Calculations on gaseous TiBr3 (name: titanium tribromide) with binary-encounter-Bethe (BEB) theory on Hartree-Fock orbitals with an ωB97M-V threshold (remark: not checked against measurements; its ionization threshold is unsure) yield a total EI cross section (10 eV) of 0.0551 Å² and a total EI cross section (12 eV) of 0.274 Å².

Calculations on gaseous SiHI2 (name: diiodosilyl radical) with binary-encounter-Bethe (BEB) theory on G0W0 levels//ωB97X-D3(BJ) (remark: not checked against measurements) yield a total EI cross section (10 eV) of 0.251 Å², a total EI cross section (12 eV) of 1.78 Å², a total EI cross section (15 eV) of 4.78 Å², a total EI cross section (20 eV) of 8.69 Å², a total EI cross section (30 eV) of 13.1 Å² and a total EI cross section (50 eV) of 15.2 Å².

With binary-encounter-Bethe (BEB) theory on G0W0 levels//ωB97X-D3(BJ), we obtain for gaseous Co(SiH3)(CO)2 (name: dicarbonyl(silyl)cobalt) (remark: not checked against measurements; a ground state's spin is unsure) a total EI cross section (10 eV) of 0.410 Å², a total EI cross section (12 eV) of 1.21 Å², a total EI cross section (15 eV) of 2.68 Å², a total EI cross section (20 eV) of 5.26 Å², a total EI cross section (30 eV) of 9.49 Å² and a total EI cross section (50 eV) of 13.1 Å².

Calculations on gaseous TaF3Cl (name: chlorotrifluorotantalum) with binary-encounter-Bethe (BEB) theory on G0W0 levels//ωB97X-D3(BJ) (remark: not checked against measurements) yield a total EI cross section (10 eV) of 0.110 Å², a total EI cross section (12 eV) of 0.263 Å², a total EI cross section (15 eV) of 0.855 Å², a total EI cross section (20 eV) of 2.89 Å², a total EI cross section (30 eV) of 6.25 Å² and a total EI cross section (50 eV) of 9.37 Å².